- amorphous SiO2 with a surface OH density of 4.1 nm⁻², band of the antisymmetric Si-O stretch of O bonded to two Si (mixed with the Si-O stretch of OH bonded to Si; the lower in wavenumber of 2 such; one mode per cell) at the reacting site after the step O-H* + O-SiMe2(NMe2)* → (O)2SiMe2* + HNMe2 (earlier: SiMe2(NMe2)2 binds at O-H and loses NMe2 as HNMe2), simulation cell of 1.5 nm²: rev-vdW-DF2 (remark: such values missed their lab check in r2SCAN+rVV10; one small patch, and a learned potential made the glass; the product may have lower forms) harmonic vibrational frequency 913 cm⁻¹